With GGA-PBE, we obtain for the (112̄0) facet of rhombohedral VSiC₂ (space group R3m) (9.3 Å film) (remark: doubtful: it includes the strain energy of another functional's geometry) a surface energy of 2.09 J/m2.
With r²SCAN+rVV10, we obtain for the point defect P_Se in monoclinic Ge₃SSeTe (space group Cm) (1 in 4) (remark: doubtful: it includes the strain energy of another functional's geometry) a substitution energy of 0.86 eV.
Calculations on the (112̄0) facet of rhombohedral AgTlSe₂ (space group R3m) (6.5 Å film) with PBEsol+D3(BJ) yield an ionization energy of 5.28 eV.
Calculations on the (010) facet of orthorhombic FeNiB₂ (space group Pmn2₁) (15.3 Å film) with GGA-PBE (remark: doubtful: it includes the strain energy of another functional's geometry) yield a surface energy of 2.44 J/m2.
Calculations on the (001) facet of monoclinic Ni₂Cu₃ (space group C2/m) (4.0 Å film) with EAM (force field) yield a surface energy of 2.08 J/m2.
With GGA-PBEsol, we obtain for the (110) facet of tetragonal ordered Hf₀.₅Ti₀.₅Se₂ (space group I4₁/amd) (9.3 Å film) an electron affinity of 5.19 eV.
With SevenNet-l3i5 (machine-learned potential), we obtain for tetragonal ordered CdTe₀.₅Se₀.₅ (space group P4̄m2) a shear modulus (Hill average) of 12.38 GPa, a Young's modulus (Hill average) of 33.42 GPa, an energy of mixing from CdTe and CdSe in the F-43m structure of 13.94 meV/atom, a Poisson's ratio (Hill average) of 0.350, a longitudinal speed of sound in a polycrystal of 3.144 km/s and a transverse speed of sound in a polycrystal of 1.512 km/s.
Calculations on triclinic Re₃S₄Cl (space group P1̄) with PBE+D3(BJ) yield a theoretical band gap of 1.19 eV.
With r²SCAN, we obtain for the point defect Hf_Y in C14 YOs₂ (space group P6₃/mmc) (8.33% Hf) a lattice constant a of 5.261 Å, a lattice constant c of 8.896 Å, a mean distance from the doped site to its 16 nearest neighbours of 3.121 Å and a change in volume per atom of -0.622 %.
Calculations on 2H-MoS2 (space group P63/mmc) with HSE yield a theoretical widest gap near the Fermi level of 1.341 eV and a theoretical gap between filled and empty levels of 1.341 eV.
Calculations on the point defect Fe_W in tetragonal W₂Mo (space group I4/mmm) (1 in 18) with GGA-PBEsol yield a density of states within about 0.4 eV of the Fermi level of 0.707 states/eV per atom.
With GLLB-SC, we obtain for a sheet of WMoO6 (space group Pm) (2 layers) a theoretical band gap of 1.88 eV.
With GGA-PBEsol, we obtain for the point defect Mg_Sc (site 1 of 2) in monoclinic YScAl₂N₄ (space group C2) (1 in 4) a theoretical widest gap near the Fermi level of 1.138 eV and a theoretical gap between filled and empty levels of 0.000 eV.
With GGA-PBE, we obtain for a neutral Ta vacancy in TaNbN2 (space group P-6m2) (36-atom cell) a density of states within about 0.4 eV of the Fermi level of 0.231 states/eV per atom.
Calculations on the (111) facet of bcc Nb (4.7 Å film) with r²SCAN yield a work function of 3.62 eV. When it is measured, the work function is 4.36 eV (bcc, single crystal, (111) face).
With PET-MAD-S 1.6 (machine-learned potential), we obtain for cubic ordered In₀.₂₅Ga₀.₇₅Sb (space group P4̄3m) a shear modulus (Hill average) of 25.71 GPa, a Young's modulus (Hill average) of 64.94 GPa, a highest zone-centre vibration of the computed cell of 209.7 cm⁻¹, an energy of mixing from InSb and GaSb in the F-43m structure of 16.86 meV/atom, a Poisson's ratio (Hill average) of 0.263 and a Vickers hardness (empirical estimate) of 3.883 GPa.